Calculations on Fe on Ga's site in beta-Ga2O3 in C2/m (octahedral Ga site, charge +1, 2 unpaired electrons) with r²SCAN yield a nearest-neighbor Fe–O distance of 1.85 angstrom, a k_stretch(Fe–O) for the nearest O of 7.7 eV/Å², a Fe–O distance (2nd to 3rd nearest O atoms) of 1.88 angstrom, a radial force constant k_r between Fe and each of the 2nd to 3rd closest neighbouring O atoms of 7.8 eV/Å², a Fe–O distance (4th nearest O atom) of 1.90 angstrom and a k_stretch(Fe–O) for the 4th nearest O of 5.6 eV/Å².
With GGA-PBEsol, we obtain for Fe on In's site in bixbyite In2O3 in Ia-3 (S6-symmetric In site, charge +1, 4 unpaired electrons) a d_Fe–O (2 nearest O) of 1.89 angstrom, a Fe–O bond-stretching force constant (2 nearest O neighbours) of 4.6 eV/Å², a d(Fe–O) for the 3rd–4th nearest O atoms of 1.92 angstrom, a Fe–O stretching force constant for the 3rd to 4th nearest O atoms of 3.8 eV/Å², a distance from Fe to each of its 5th through 6th closest O neighbors of 2.17 angstrom and a radial spring constant between iron and the 5th to 6th closest oxygen atoms of -0.4 eV/Å².